Q: What does optB88-vdW//rev-vdW-DF2 give for the H-transfer step CH3CH2OH(ad) + hfac(ad) → CH3CH2O(ad) + hfacH(ad) on the (111) facet of Cu (Hhfac: hexafluoroacetylacetone (enol), hfac: hexafluoroacetylacetonate) (remark: not checked against measurements)?
A: The reaction energy for separately adsorbed reactants and products is 0.02 eV.

Task: estimate the r²SCAN+rVV10//rev-vdW-DF2 result for c-C(CH2CH3)CH2CH2CH2CH on NiAl(110) with mixed Al/Ni termination (remark: the same calculation in rev-vdW-DF2 missed its lab check).
Answer: ΔE_ads (negative for stable adsorption) -0.75 eV and formation energy w.r.t. CH4(g) + H2(g) 5.91 eV

Task: estimate the RPBE ΔSCF on r²SCAN+rVV10 geometries result for a surface Ni atom (bonded to 4 Si, and to Cl of the adsorbate; 0.2 Å above the adsorbate-free surface's top heavy atom) beside intact adsorbed SnCl4 on NiSi(010) (clean surface, Pnma indexing, b = shortest axis) (coverage 0.89 per nm²) (remark: its lab check passed, but had no case like this; the thin slab distorts; the surface is metastable, as it has a lower form; partly dissociated, with a bond stretched by over 18%; its calibration, in a metal, may not carry over; at best metastable, as a reacted form is lower).
Answer: nickel 2p3/2 electron binding energy below the Fermi level after calibration against a single experimental peak 852.88 eV

Task: estimate the rev-vdW-DF2 with HSE06 band edges result for W_C in 3C-SiC (with the pure elements as reservoirs) (remark: not checked against measurements).
Answer: formation energy (E_F = E_g/2) 7.90 eV and favoured charge state with the Fermi energy at the middle of the band gap 2 e

Task: estimate the RPBE result for 5-atom Ag nucleus on an Al(111) substrate (lowest form found, unreacted with the surface) (remark: the same calculation in r2SCAN+rVV10 missed its lab check).
Answer: E_b/n relative to isolated adatoms (positive = attractive) 0.19 eV, E_detach (one atom to an isolated adatom) 0.30 eV, excess energy per atom relative to the bulk metal 0.07 eV, energy released per atom on forming the adsorbed cluster from free gas-phase atoms (positive if exothermic) 1.95 eV and binding energy relative to separate adsorbed clusters of 3 and 2 atoms (positive if bound) 0.32 eV

Task: estimate the optB88-vdW//rev-vdW-DF2 result for Co(CH2CHCH)(CO)3* → Co(CO)3* + CH2CHCH* on Co/Si-terminated CoSi(100) (remark: this method puts whole depositions too far uphill).
Answer: reaction energy for separately adsorbed reactants and products -0.93 eV

Q: What does LDA give for tin-doped HfO2, antipolar orthorhombic phase (Pbca), dopant concentration 18.8% of cation sites (stress-free, one quasi-random Hf26Sn6O64 cell) (remark: not checked against measurements)?
A: The energy relative to the polar o-phase (Pca2_1) is -15.5 meV per formula unit.

Task: estimate the r²SCAN + T-matrix and Boltzmann transport result for interstitial Cu in bixbyite In2O3 (space group Ia-3) (charge +1, no free-carrier scattering) (remark: this method missed its lab check on dopants that give free carriers; the defect's scattering is probably a little low; rough, as an atom is too loosely held to be harmonic).
Answer: κ_lat(300 K) at a defect concentration of 1×10¹⁷ cm⁻³ 13.4 W/(m K), κ_L at 300 K with 1 × 10¹⁸ defects/cm³ 13.1 W/(m K), lattice thermal conductivity at 300 K for a defect concentration of 1 × 10¹⁹ cm⁻³ 11.4 W/(m K) and κ_L at 300 K with 1 × 10²⁰ defects/cm³ 7.44 W/(m K)

Q: What does PBE0-D3(BJ) give for the gas-phase reaction AsH2(OtBu) → AsH + tBuOH?
A: The magnitude of the imaginary frequency at the transition state is 1540 cm⁻¹, the d_TS(As-H), breaking bond is 1.658 angstrom, the d_TS(As-O), breaking bond is 2.023 angstrom and the transition-state O-H bond length (bond being formed) is 1.274 angstrom.

Task: estimate the r²SCAN+rVV10 result for one Ni atom on free-standing monolayer 1T-TiS2 with two S vacancies, one in each face and as close as they can be (remark: this method missed its lab check; includes a lasting relaxation of the sheet; the empty opening is metastable).
Answer: binding energy at the most stable site, relative to the free atom (positive = bound) 4.86 eV, relative energy of the permeation transition state (reference: isolated atom) -3.11 eV, energy relative to bulk Ni at its deepest site -0.01 eV, energy of the penetration transition state referenced to bulk Ni 1.74 eV, energy at the most stable site relative to an adatom on the pristine sheet -0.24 eV and E_TS for penetration vs. adatom on the pristine sheet 1.52 eV

Q: What does rev-vdW-DF2 give for Ru substituting for one Co atom at a depth of 0.7 Å in Si-terminated CoSi2(111)?
A: The signed vertical distance of Ru above the clean slab's top atoms is -0.48 angstrom, the Δr(Ru) relative to the lattice site is 0.21 angstrom, the shortest Ru–Si distance is 2.39 angstrom, the q_Bader(Ru) is -1.25 e and the maximum host-atom displacement is 0.17 angstrom.

Task: estimate the PBEsol result for Si_i in W5Si3 (space group I4/mcm, no. 140) (remark: not checked against measurements).
Answer: E_f,eff (300 °C, stoichiometric composition) 5.22 eV

Task: estimate the optB88-vdW//rev-vdW-DF2 result for splitting of chemisorbed C2H4 into adsorbed CH2CH and a hydrogen adatom on Si-terminated NbSi2(10-12) (remark: the same calculation in rev-vdW-DF2 missed its lab check).
Answer: forward activation barrier from the adsorbed reactant 0.88 eV and E_TS − E(gas-phase reactant) -0.22 eV

Task: estimate the r²SCAN result for tungsten solute at the Σ11[1-10](113) symmetrical tilt grain boundary in face-centered cubic rhodium (most stable site, one solute atom per 0.84 nm²).
Answer: closest W-Rh separation at the solute atom 2.62 angstrom, QTAIM charge of the W solute 1.18 e and Voronoi volume of the W solute 13.5 Å3

Task: estimate the optB88-vdW//rev-vdW-DF2 result for the reaction Si(CH3)3(OC(CF3)(CHC(CF3)(O)))* → hfac* + Si(CH3)3* on Ir(111) (hfac: hexafluoroacetylacetonate) (remark: not checked against measurements).
Answer: reaction energy for separately adsorbed reactants and products 0.09 eV

Task: estimate the a collision-limit estimate on ωB97M(2)//PBE0-D3(BJ) result for the gas-phase reaction ZnH(SH) → ZnH + SH (remark: not checked against measurements).
Answer: log10 of an upper bound on the high-pressure rate constant in s⁻¹ at 200 °C -23.4, log10 of an upper bound on the high-pressure rate constant in s⁻¹ at 300 °C -16.5 and log10 of an upper bound on the high-pressure rate constant in s⁻¹ at 400 °C -11.6

Task: estimate the r²SCAN+rVV10 result for HfO2 (polar orthorhombic Pca2₁) doped with Sr on 3.12% of the cation sublattice and charge-balanced by vacancies on 1.56% of O sites ((001) film at -3% biaxial strain, one quasi-random Hf31SrO63 cell, lowest unconstrained path found for polarization reversal in 32 formula units).
Answer: volume per cation site (TS) 32.32 Å3 and theoretical energy band gap (at the transition state) 4.6 eV

Q: What does r²SCAN give for In at the Σ3 (112)[1-10] symmetric tilt grain boundary of bcc Mo (one solute atom per 0.73 nm²) (remark: this method missed its lab check)?
A: The solute binding energy at the most stable site relative to a substitutional site in bulk Mo, negative if bound is -0.23 eV.

Task: estimate the ωB97M-V//ωB97X-D3(BJ) result for the gas-phase dissociation SiMe2(NCO) → SiMe(NCO) + CH3 (remark: not checked against measurements).
Answer: bond dissociation energy (BDE) at 0 K 2.30 eV

Task: estimate the r²SCAN+rVV10 result for the band of the scissor of SiH2 bonded to two Si (mixed with the scissor of SiH2 bonded to Si; one mode per cell) at the reacting site after the step Si2H6(g) → Si2H5* + H* (at the two atoms of one dimer (bare Si and bare Si)) on clean (2 × 1) Si(001) surface (2.4 nm² cell) (remark: not checked against measurements; this method's intensities are noisy on Si and Ge, and weak ones by twofold or more; the product may have lower forms).
Answer: out-of-plane IR intensity per cell 47 km/mol

Q: What does optB88-vdW//rev-vdW-DF2 give for the decomposition C2H5* → CH3CH* + H* over Si-terminated PtSi(011), indexed with b < a < c (remark: the same calculation in rev-vdW-DF2 missed its lab check)?
A: The forward activation barrier from the adsorbed reactant is 1.85 eV.

Task: estimate the scalar-relativistic CCSD(T) result for a single gas-phase pair of neutral Zn and Hf atoms (lowest electronic state found, relative to the separate atoms) (remark: not checked against measurements).
Answer: interaction potential at an internuclear distance of 0.9 Å 251.9 eV

Task: estimate the rev-vdW-DF2 result for a layer of adsorbed NH on Si-terminated ZrSi2(021) (lattice parameters c < a < b) (0.92 nm² cell).
Answer: work function at an adsorbate density of 1.1 nm⁻² 4.65 eV, adsorbate Bader charge, averaged over the adlayer, at 1.1 adsorbates/nm² -1.33 e, work function at an adsorbate density of 4.4 nm⁻² 3.94 eV, adsorbate Bader charge, averaged over the adlayer, at 4.4 adsorbates/nm² -1.39 e, work function at an adsorbate density of 6.6 nm⁻² 3.84 eV and adsorbate Bader charge, averaged over the adlayer, at 6.6 adsorbates/nm² -1.39 e

Q: What does transition-state theory on ωB97M-V//r²SCAN+rVV10 give for the reaction O-H* + Ru(dmbd)(CO)3 → O-Ru(CO)3(dmbd·H)* (Ru(dmbd)(CO)3 = tricarbonyl(2,3-dimethylbutadiene)ruthenium) at a full inhibitor layer of bis(dimethylamino)dimethylsilane (bound by SiMe2(NMe2)2 + H* → SiC4H12N* + C2H7N; 2.1 per nm²), less one molecule per cell, on amorphous SiO2 with 4.1 OH/nm² (1.45 nm² cell, gas at 10 Pa) (remark: not checked against measurements; one patch of a glass that a learned potential made; the reference layer relaxed to a lower form; the slab has a lower form; with estimated vibrations)?
A: The lg(r_net / s⁻¹) per site, competing pathways excluded, T = 150 °C is -20.7, the lg(r_net / s⁻¹) per site, competing pathways excluded, T = 250 °C is -17.4 and the lg(r_net / s⁻¹) per site, competing pathways excluded, T = 350 °C is -15.2.

Task: estimate the LAK ΔSCF on r²SCAN geometries result for an O atom (of a hydroxyl; neighbours In at 2.04 Å (which has 5 O), In at 2.16 Å (6 O); H at 0.984 Å; 0.98 Å from the defect) at interstitial H (charge -1; as a hydroxyl; nearest metals In at 2.6 Å, In at 2.7 Å, In at 2.9 Å, In at 2.9 Å and Ga at 3.2 Å) in a-InGaZnO (In:Ga:Zn = 3:2:1) (remark: a learned potential made the glass; it may ionize in a larger cell; metals trap two of the electrons, and in HSE06 such forms are almost never as stable as charge +1; without the cell's charged background, about 0.2 eV higher per unit of positive charge).
Answer: O 1s core-level shift (CLS) from the mean O binding energy in the pristine film 1.41 eV

Q: What does PBE0-D3(BJ)//ωB97X-D3(BJ) give for gaseous Mo(iPr)F5 (name: pentafluoro(isopropyl)molybdenum) (remark: not checked against measurements)?
A: The IP_vert is 10.46 eV, the electron affinity (vertical) is 2.75 eV, the AEA is 3.28 eV and the VDE (anion) is 3.89 eV.

Q: What does transition-state theory on r²SCAN+rVV10 give for a stepped Ag(100) surface with a single Cu adatom at a close-packed step (remark: this method missed its lab check on barriers)?
A: The single-path rate of terrace migration by hopping at 25 °C is 16 s⁻¹, the single-path rate of terrace migration by hopping at 100 °C is 3000 s⁻¹, the single-path rate of terrace migration by hopping at 250 °C is 1.2e+06 s⁻¹ and the single-path rate of terrace migration by hopping at 400 °C is 3.4e+07 s⁻¹.

Q: What does PBEsol give for KNi2In9 (space group P6/mmm) (r2SCAN structure)?
A: The average Fermi velocity is 7.01 ×10⁵ m/s.

Q: What does r²SCAN-D4/SMD//B3LYP-D4 give for the wet-etch step in which HF in water breaks the Ge-Si bond of the SiGe cluster model Ge(OH)3-SiH3 (3 further explicit waters, etchant at 1 mol/L, an alternative to the lowest path found, associative path) (remark: this method missed its lab check; ωB97M-V's barriers for Ge and SiGe are far above those from measured etch rates)?
A: The maximum Gibbs energy rise from the reactants or any minimum to a later transition state at 25 °C is 161.4 kJ mol⁻¹.

Q: What does transition-state theory on r²SCAN+rVV10 give for tetrakis(dimethylamido)molybdenum adsorbed on a full inhibitor layer of (dimethylamino)trimethylsilane (bound by SiMe3(NMe2) + H* → SiC3H9* + C2H7N; 2.7 per nm²), less one molecule per cell, on amorphous Al2O3 with 7.2 OH/nm² (1.11 nm² cell, gas at 10 Pa) (remark: not checked against measurements; one patch of a glass that a learned potential made; the slab has a lower form; with estimated vibrations)?
A: The log10 of the equilibrium fractional coverage by the intact molecule at 250 °C, ignoring reactions is -7.1.

Q: What does r²SCAN+rVV10 give for the reaction SiMe3(NMe2) → SiMe3* + NMe2* (dissociative adsorption) on bare β-Ga2O3(010) (1.37 nm² cell) (remark: not checked against measurements)?
A: The adsorption energy prior to reaction, negative for binding is -2.08 eV and the reaction energy ΔE, separated reactants → product is -3.49 eV.

Task: estimate the PBEsol + Boltzmann transport with a constant mean free path result for LaMg2Pd (space group Cmcm) (r2SCAN structure, axes a < c < b) (remark: the same calculation in r2SCAN missed its lab check; the mean Hall coefficient's sign depends on the scattering that is assumed; so anisotropic that a polycrystal's value can lie far from the mean).
Answer: ordinary low-field Hall coefficient R_H for B ∥ a at 295 K (negative for electrons) 9.68 ×10⁻¹⁰ m³/C, ordinary low-field Hall coefficient R_H for B ∥ b at 295 K (negative for electrons) -1.90 ×10⁻¹⁰ m³/C, 295 K low-field ordinary Hall coefficient (B along c, electrons negative, holes positive) -4.92 ×10⁻¹⁰ m³/C and direction-averaged ordinary low-field Hall coefficient R_H at 295 K (negative for electrons) 0.954 ×10⁻¹⁰ m³/C